At the LAK + Landauer transport level, CsCl-type RuAl(110) with 3.2 O/nm² at its interface with another CsCl-type RuAl(110) (stack order bottom → top, close-packed rows ∥) (remark: the same calculation in r2SCAN missed its lab check on sharp joins of pure metals; an idealized interface) shows a specific resistance of 0.614 fΩ m², a mean electron reflection probability of 45.4 % and a Landauer conductance per area of 0.7398 ×10¹⁵ S/m².
At the r2SCAN+rVV10//rev-vdW-DF2 level, the reaction Ru(acac)2* → Ru(CH3C(O)CC(CH3)O)(acac)* + H* on Ru/Si-terminated CsCl-type RuSi(110) (acac: acetylacetonate) (remark: the same calculation in rev-vdW-DF2 missed its lab check) shows an activation barrier from the adsorbed reactant of 2.14 eV.
At the r2SCAN level, an Sn atom occupying an Ru site in amorphous Ru₃₇Ta₃₇N₂₆ (mean of the per-site values) (remark: not checked against measurements; a learned potential made the glass; only 1 site gave a value; sites were chosen for an easy hop of the host's atom) shows a binding energy to a neighbouring Ru vacancy (positive if they attract) of -0.36 eV.
According to r2SCAN+rVV10, tetragonal (P42/nmc) HfO2 with Gd on 12.5% of the cation sites, Ge on 6.25% of the cation sites and compensating vacancies on 3.12% of the O sites (stress-free, one quasi-random Hf26Gd4Ge2O62 cell) (remark: not checked against measurements; the tetragonal cell is distorted, and is tetragonal only on average) has a mean optical permittivity of 4.62.
According to PBE0-D3(BJ)//ωB97X-D3(BJ), the gas-phase dissociative ionization e⁻ + tBuOH → tBu⁺ + OH + 2 e⁻ (parent molecule: tert-butanol) has a thermochemical threshold energy at 0 K of 10.57 eV.
According to r2SCAN+rVV10, single Li atom on free-standing ML h-BN with an B-rich 5-7 tilt grain boundary (B-B bonds, misorientation 21.8°) (at the top of the penetration barrier) has a deformation energy of the sheet of 1.00 eV.
According to r2SCAN+rVV10, layered hexagonal (held flat) AlN with Y on 33.3% of the cation sites (stress-free, one quasi-random Al32Y16N48 cell) has an effective coordination number of Al of 4.0, a mean bond length of Al of 1.962 Å, an effective coordination number of Y of 4.7, a mean bond length of Y of 2.249 Å, an effective coordination number of N of 3.8 and a mean bond length of N of 2.019 Å.
According to r2SCAN+rVV10, the reaction BH3(g) → BH2* + H* (dissociative adsorption) at the two atoms of one dimer (bare Ge and bare Ge) on clean Si(001)-(2×1) with a top layer of Ge (periodic surface cell, 2.36 nm²) has a B-Ge distance at the transition state (a bond that the reaction forms) of 2.02 Å, a H-Ge distance at the transition state (a bond that the reaction forms) of 1.58 Å, a B-H distance at the transition state (a bond that the reaction breaks) of 1.92 Å and a lower bound on the transition state's imaginary frequency of 369 cm-1.
At the r2SCAN on r2SCAN+rVV10 geometries level, a Cl atom (in Cl3Hf; bonded to Hf; Cl-Hf 2.42 Å) of the adsorbed product of the step O-H* + HfCl4 → O-HfCl3* + HCl on OH-terminated amorphous Al₂O₃ (7.2 OH nm⁻²) (θ = 0.90 nm⁻²) (remark: one small patch, and a learned potential made the glass; the surface is metastable, as it has a lower form; the product may have lower forms) shows a Bader charge of Cl (ground state) of -0.68 e, a Bader charge of Cl (with the core hole, counting its charge) of 0.04 e and an adsorbate's gain of Bader electrons with the core hole (which overstates the charge transfer) of 0.18.
At the r2SCAN level, P incorporated on the Ti sublattice in C54 TiSi₂ [#70] (remark: not checked against measurements) shows a lowest principal value of the elastic dipole (positive if it expands the crystal) of -4.9 eV, a middle principal value of the elastic dipole (positive if it expands the crystal) of 6.7 eV and a highest principal value of the elastic dipole (positive if it expands the crystal) of 11.0 eV.
According to ωB97X-D3(BJ), gaseous HfCl3⁻ (singlet, anion of: hafnium trichloride) has a harmonic wavenumber (mode 1 of 6 in ascending order) of 52 cm-1, a harmonic wavenumber (mode 2 of 6 in ascending order) of 54 cm-1, a harmonic wavenumber (mode 3 of 6 in ascending order) of 73 cm-1, a harmonic wavenumber (mode 4 of 6 in ascending order) of 321 cm-1, a harmonic wavenumber (mode 5 of 6 in ascending order) of 328 cm-1 and a harmonic wavenumber (mode 6 of 6 in ascending order) of 328 cm-1.
According to r2SCAN+rVV10, Mg-substituted polar orthorhombic Hf₀.₅Zr₀.₅O₂ with Mg on 9.38% of cation sites and 4.69% of the O sites vacant to compensate it (zero stress, one Zr₁₅Hf₁₄Mg₃O₆₁ special quasirandom structure (SQS)) has a mean Born effective charge of Mg of 2.28 e, a mean Born effective charge of Hf of 5.11 e, a mean Born effective charge of Zr of 5.28 e and a mean Born effective charge of O of -2.58 e.
According to HSE06 on r2SCAN geometries, Si₃Ge (P-4m2) doped with gallium to 7.5×10²⁰ cm⁻³ (2.08% of the silicon sites) (ordered alloy, periodic array of neutral dopants, site beside 2 Si and 2 Ge, at the undoped r2SCAN lattice, site symmetry mm2, no spin-orbit coupling) (remark: not checked against measurements; another form is close in energy, and other methods may prefer it) has a Fermi level below the valence band edge (undoped host with as many holes in jellium) of 0.295 eV.
At the DD-PBE0 on HSE06 geometries level, an interstitial H atom in sinoite (Si₂N₂O) (net charge 0, electron spin 1/2, roughly Cs local symmetry) (remark: this charge is never the stable one) shows a net spin on all the H atoms of 0.86 electrons, a net spin on all the N atoms of 0.09 electrons, a net spin on all the O atoms of 0.06 electrons and a net spin on all the Si atoms of 0.00 electrons.
At the TASK on r2SCAN geometries level, Be-substituted InP (F-43m, 3.12% Be occupancy on the In site, 6.1×10²⁰ cm⁻³) (neutral dopants in a periodic supercell, lattice constants fixed at the undoped r2SCAN+rVV10 values, without SOC) (remark: not checked against measurements) shows a Fermi level below the valence band edge (undoped host with as many holes in rigid bands) of 0.183 eV and a density of states at the Fermi level (undoped host with as many holes in rigid bands) of 5.1e+21 per eV per cm³.
At the r2SCAN-D4/SMD//B3LYP-D4 level, the Si–O bond-breaking reaction of the SiO₂ model cluster Si(OH)₃-OSi(OH)₃ with HF and AcOH in water (microsolvated by 3 additional H2O, c(preassociated etchant) = 1 mol/L, associative path) (remark: this method missed its lab check) shows a Gibbs energy barrier at 25 °C (largest rise from the reactants or any minimum reached first) of 39.0 kJ/mol and a log10 of the Eyring rate per bond in s⁻¹ (25 °C, 1 mol/L of preassociated etchant) of 6.0.
According to ωB97M-V//ωB97X-D3(BJ), the gas-phase ion-pair formation e⁻ + Mo(NtBu)(OH) → Mo(NtBu)⁺ + OH⁻ + e⁻ (remark: not checked against measurements) has a thermochemical threshold energy at 0 K of 9.31 eV.
At the r2SCAN level, wurtzite Al₀.₇₅Sc₀.₂₅N co-doped with Ca on 4.17% of cation sites and O on 4.17% of anion sites (zero stress, one Al₃₄Sc₁₂Ca₂N₄₆O₂ special quasirandom structure (SQS)) (remark: the same calculation in r2SCAN+rVV10 missed its lab check) shows an optical permittivity perpendicular to c of 4.77 and an optical permittivity along c of 4.97.
According to ωB97M-V/SMD//B3LYP-D4, the aqueous oxidation of the Si-H bond of Si(SiH3)(PH2)(OH)-H (a cluster model of silicon with phosphorus) by H2O2 (3 additional explicit water molecules, 1 M etchant, stepwise oxidation) (remark: this method missed its lab check) has a gas-phase electronic part of the Gibbs energy barrier at 25 °C of 29.1 kJ/mol, a continuum solvation part of the Gibbs energy barrier at 25 °C of 37.8 kJ/mol, a zero-point part of the Gibbs energy barrier at 25 °C of -0.7 kJ/mol, a thermal enthalpy part of the Gibbs energy barrier at 25 °C of -2.7 kJ/mol and an entropic (-TΔS) part of the Gibbs energy barrier at 25 °C of 57.1 kJ/mol.
At the r2SCAN ΔSCF on r2SCAN+rVV10 geometries level, an O atom (in C2H7HfO3; bonded to C and Hf, and to Hf of the surface; one of 2 alike) of the adsorbed product of the step O-Hf(OMe)3* + H2O → O-Hf(OH)(OMe)2* + MeOH (earlier: Hf(OMe)4 monomer binds at O-H and loses OMe as MeOH) on hydroxylated m-HfO₂(1̄11) slab with 2.3 singly coordinated and 2.3 bridge-bonded OH groups per nm² of surface (θ = 0.76 nm⁻²) (remark: not checked against measurements; the product may have lower forms) shows a core-level O 1s binding-energy shift (relative to O bonded to C and Hf in gaseous Hf(OMe)4) of 0.05 eV, an initial-state part of the O 1s shift (relative to O bonded to C and Hf in gaseous Hf(OMe)4) of 1.29 eV and a final-state (screening) part of the O 1s shift (relative to O bonded to C and Hf in gaseous Hf(OMe)4) of -1.24 eV.
According to harmonic transition-state theory on optB88-vdW//rev-vdW-DF2, the reaction WH2Cp2* → WH2(Cp)* + (Cp)* on W(110) (remark: the same calculation in rev-vdW-DF2 missed its lab check on barriers; the barrier may be too low, as DFT didn't follow the whole path; the barrier may be far too high, as the path may not begin at the reactant's lowest pose; it probably has a faster way to split) has a log10 of the forward rate constant in s⁻¹ (200 °C) of 7.5, a log10 of the forward rate constant in s⁻¹ (300 °C) of 8.4, a log10 of the forward rate constant in s⁻¹ (400 °C) of 9.0, a log10 of the backward rate constant in s⁻¹ (300 °C, per site at unit coverages) of 5.1 and a log10 of the reaction probability per collision from the gas (300 °C) of 0.0.
According to RPBE ΔSCF on r2SCAN+rVV10 geometries, an Al atom (in C4H10AlO; bonded to O and C, and to 2 Rh of the surface) of reacted AlMe2(OiPr) (split into C4H10AlO (on Rh) and CH3 (on Rh)) on bare (111)-oriented rhodium surface (θ = 1.01 nm⁻²) (remark: its lab check passed, but had no case like this; its calibration, in a metal, may not carry over; other products may be lower) has a core-level Al 2p3/2 binding energy (from the Fermi level, calibrated to one measured line) of 72.40 eV.
According to ωB97M-V//ωB97X-D3(BJ), the gas-phase ligand exchange Rh(CH2CHCH2)3 + BH3 → RhH(CH2CHCH2)2 + BH2CH2CHCH2 has a Eckart tunneling factor at the highest transition state (100 °C) of 1, a Eckart tunneling factor at the highest transition state (200 °C) of 1, a Eckart tunneling factor at the highest transition state (300 °C) of 1 and a Eckart tunneling factor at the highest transition state (400 °C) of 1.
According to transition-state theory on optB88-vdW//r2SCAN+rVV10, trimethoxy(phenyl)silane adsorbed on amorphous SiO₂ surface with an OH density of 4.1 nm⁻² (simulation cell cross-section 1.45 nm²) (remark: not checked against measurements; one patch of a glass that a learned potential made; the slab has a lower form) has a Arrhenius activation energy of molecular desorption (250 °C) of 1.66 eV, a log10 of the rate constant of molecular desorption in s⁻¹ (150 °C) of 0.3, a log10 of the rate constant of molecular desorption in s⁻¹ (250 °C) of 4.1, a log10 of the rate constant of molecular desorption in s⁻¹ (350 °C) of 6.6 and a log10 of the rate constant of molecular desorption in s⁻¹ (450 °C) of 8.4.
At the transition-state theory on optB88-vdW//r2SCAN+rVV10 level, the reaction N-H* + Mo(NtBu)2(NMe2)2 → N-Mo(NtBu)2(NMe2)* + HNMe2 (Mo(NtBu)2(NMe2)2 = bis(tert-butylimido)bis(dimethylamido)molybdenum) at a full inhibitor layer of acetic acid (bound by AcOH + NH2* → C2H3O2* + NH3; 4.3 per nm²) on a-Si₃N₄ surface bearing 4.3 NH₂ groups and 4.3 NH groups per nm² (1.16 nm² surface unit cell, gas-phase pressure of 10 Pa) (remark: not checked against measurements; an unconfirmed saddle; crowded by its periodic images; its edge-sharing tetrahedra may be unusually reactive; one patch of a glass that a learned potential made; the slab has a lower form; with estimated vibrations) shows a log10 of the net rate per site in s⁻¹, ignoring competing reactions (150 °C) of -16.7, a log10 of the net rate per site in s⁻¹, ignoring competing reactions (250 °C) of -14.5 and a log10 of the net rate per site in s⁻¹, ignoring competing reactions (350 °C) of -13.0.
At the HSE06 on r2SCAN geometries level, an O atom (neighbours Ga at 1.82 Å (which has 4 O), Ga at 1.93 Å (6 O), Ga at 1.98 Å (4 O); 2.76 Å from the defect) at interstitial H (charge -1; as H on metal; nearest metals Ga at 1.7 Å, In at 2.0 Å, Ga at 3.1 Å, Ga at 3.2 Å and Ga at 3.2 Å) in In-Ga-O in the amorphous phase (In:Ga at. ratio 1:5) (remark: such values missed their lab check; a learned potential made the glass; usually not the lowest form at this charge; includes a lasting rearrangement of the glass) shows a quadrupole coupling C_Q of ¹⁷O of 4.99 MHz and a field-gradient asymmetry η of 0.32.
At the HSE06 level, V₃GeC [#63] (after r2SCAN structural relaxation, unit cell with a < c < b) shows a mean Fermi velocity of 3.81 ×10⁵ m/s.
According to HSE06, V_Si near the interface of SiO₂ on the polar faces of 4H-SiC (in 4H-SiC, 1.3 Å from C-face SiO₂/4H-SiC(0001̄) interface 2, site coordinated by 4 C) (remark: one site in one model; the defect moves or rebonds away from this site) has a net spin moment (charge state -1) of 1 μB, a shortest distance across the vacancy, C-C (charge state -1) of 1.56 Å and a largest Hirshfeld spin of one atom, on C (charge state -1) of 0.47 μB.
According to PBE0-D3(BJ)/SMD//B3LYP-D4 with no outer waters, the aqueous conversion of [Sb(C4H4O6)(OH)(H2O)] (seesaw, singlet, ligand bound by 1 alcohol O and 1 carboxyl O, protonated at alcohol O and carboxyl O) to [Sb(C4H4O6)(OH)] (trigonal pyramidal, singlet, ligand bound by 1 alcohol O and 1 carboxyl O, protonated at alcohol O and carboxyl O) (balanced by liquid water; ligand, in any protonation state: L-tartrate) (remark: not checked against measurements) has a standard Gibbs energy change at 25 °C of -1.7 kJ/mol.
At the ωB97M-V/SMD//B3LYP-D4 level, the HCl-induced splitting of the Si–N bond in a water-solvated silicon nitride cluster (Si(OH)₃-NH₂) (microsolvated by 3 additional H2O, c(preassociated etchant) = 1 mol/L, associative path) (remark: this method missed its lab check; the change with temperature is unreliable; ωB97M-V's Si-N barriers are far below those from measured etch rates) shows a Gibbs energy barrier at 80 °C (largest rise from the reactants or any minimum reached first) of 41.8 kJ/mol and a log10 of the Eyring rate per bond in s⁻¹ (80 °C, 1 mol/L of preassociated etchant) of 6.7.
According to HISS, Co incorporated on the Ga sublattice in InGaZnO₄ [#10] (cation-ordered cell, M = 3 μB at charge +1, M = 4 μB at charge 0) (remark: the spin is unsure; a lower electronic state was found; such values missed their lab check) has an emission width at 0 K (electron capture at charge +1) of 0.60 eV.
According to binary-encounter-Bethe (BEB) theory on Hartree-Fock orbitals with an ωB97M-V threshold, gaseous CrBr2 (name: chromium dibromide) (remark: not checked against measurements; its ionization threshold is unsure; Hartree-Fock's electronic state may differ from DFT's) has a peak total electron-impact ionization cross section of 11.2 Å² and an electron energy at the peak of the ionization cross section of 64 eV.